Simulation summary

MeOH adsorbed on α-cristobalite SiO2(101) with 4.9 OCH3 per nm² (undissociated, 0.61 molecules/nm²) was studied in r²SCAN+rVV10 (remark: distant slab atoms move, so it may depend on the cell's size), where its shortest non-bonded adsorbate H to surface O distance equals 2.31 angstrom, its largest change in O-H bond length on adsorption equals 0.006 angstrom, its largest change in C-O bond length on adsorption equals -0.005 angstrom and its largest change in C-H bond length on adsorption equals 0.003 angstrom. B2H6 adsorbed on hydroxylated wurtzite ZnO(0001), with 5.6 bridging OH per nm² (coverage 0.92 per nm², intact) was studied in r²SCAN+rVV10 (remark: the slab has an unscreened polarization field; at best metastable, as a reacted form is lower in r2SCAN+rVV10), where its shortest non-bonded adsorbate H to surface O distance equals 2.22 angstrom and its largest change in B-H bond length on adsorption equals 0.007 angstrom.